Computed values

With r²SCAN+rVV10, we obtain for Rb5InPb8 (R-3m) a shear modulus of 8 GPa and a Young's modulus of 20 GPa.
Calculations on Rb2MoSe4 (Pnma) with r²SCAN+rVV10 yield a shear modulus of 10 GPa and a Young's modulus of 24 GPa.
With DFT (r2SCAN), we obtain for GdAg2 (I4/mmm) a shear modulus of 28.5 GPa and a Young's modulus of 76 GPa.
With DFT (r2SCAN), we obtain for NaRh6Zn4Sn (I4/mmm) a shear modulus of 77 GPa.